| formula | symmetry | theory | result |
|---|---|---|---|
| SnRh₂BaGe | I4mm, tetragonal | DFT (r2SCAN) | interband ε2 (0.5 eV) 23; interband ε2 (0.75 eV) 25; interband ε2 (1 eV) 21; interband ε2 (1.25 eV) 20; interband ε2 (1.5 eV) 27; interband ε2 (2 eV) 14 |
| Ca4NiSn8 | Pmm2 | DFT (r2SCAN) | colour CIELAB (L*) 83; colour CIELAB (a*) 3; colour CIELAB (b*) 8; colour CIELAB (C*) 8 |
| ZnIr₅Ti₄ | P4/mmm, tetragonal | DFT (r2SCAN) | colour CIELAB (L*) 78; colour CIELAB (a*) 2; colour CIELAB (b*) 0.00; colour CIELAB (C*) 2 |
| MgAu2ZnAl | P3m1 | DFT (r2SCAN) | plasma frequency 6.09 eV; rms Fermi velocity 10.7 ×10⁵ m/s; resistivity times mean free path 14.6 ×10⁻¹⁶ Ω m²; lowest plasma frequency 5.76 eV; highest plasma frequency 6.25 eV; resistivity times mean free path along best axis 14.1 ×10⁻¹⁶ Ω m² |
| ZnCdSe₂ | R3m, rhombohedral | r²SCAN+rVV10 | mean Bader basin volume (Cd) 21.3 Å³; mean Bader basin volume (Zn) 15.2 Å³; mean Bader basin volume (Se) 32.3 Å³ |
| C₁₁H₁₂O₅S | P1̄, triclinic | r²SCAN+rVV10 | gap slope with pressure -70.2 meV/GPa; theoretical gap slope with log volume 0.94 eV; theoretical least direct gap slope with log volume 0.75 eV; hydrostatic bulk modulus 13.4 GPa |
| TbPaSe4 | C2/m | r²SCAN+rVV10 | electrons per atom (filled shells, Tb 5d) 1.8; electrons per atom (filled shells, Pa 6d) 2.7; electrons per atom (filled shells, Pa 5f) 1.6; band centre from the valence band top (filled shells, Pa 5f) -1.32 eV; electrons per atom (filled shells, Se 4p) 4.4; band centre from the valence band top (filled shells, Se 4p) -1.95 eV |
| Li3EuMnN3 | R-3 | DFT (r2SCAN) | nearest neighbours (Mn–N) 1.78 Å; nearest neighbours (Li–N) 2.03 Å; nearest neighbours (Eu–N) 2.53 Å |